Computed values

Calculations on a neutral V_Sr center in SrBiAsO₅ (No. 2) (32-atom cell) with HSE yield a mean radial shift ⟨Δr⟩ of the defect's first neighbours (negative if inward) of 0.173 angstrom and a largest displacement of a host atom of 0.535 angstrom.
Calculations on a Zn_Li center in LiLuC₂O₆ (No. 148) (1 in 4) with r²SCAN+D4 (remark: doubtful) yield a total magnetization of the cell of 0.407 μ_B and a maximum spin magnetic moment on a single atom of 0.019 μ_B.
Calculations on Nb₂Co₃Sn (No. 194) with MACE-MPA-0 (machine-learned potential) yield a bulk modulus of 201 GPa.
Calculations on Ca2SiSe4 (Cmmm) with r²SCAN yield a bulk modulus of 44 GPa.
Calculations on a neutral Ta_Pt center (site 4 of 4) in Y₂TaPt₉ (No. 123) (24-atom cell) with SCAN+rVV10 yield a DOS within ~0.4 eV of EF of 0.441 states/eV per atom.
Calculations on ScSi₂TaO₈ (No. 82) with HSE yield a calculated largest spacing between adjacent energy levels near the Fermi level of 5.274 eV and a calculated ε(lowest unoccupied) − ε(highest occupied) of 5.274 eV.
With HSE, we obtain for a neutral V_Mg center (next to 10 Mg and 2 Nb) in Mg₁₄NbCu (No. 187) (48-atom cell) a DOS within ~0.4 eV of EF of 0.392 states/eV per atom.
With HLE17, we obtain for a neutral Cd interstitial in CdZn2Se3 (I-4m2) (30-atom cell) a calculated largest spacing between adjacent energy levels near the Fermi level of 1.100 eV and a calculated ε(lowest unoccupied) − ε(highest occupied) of 0.911 eV.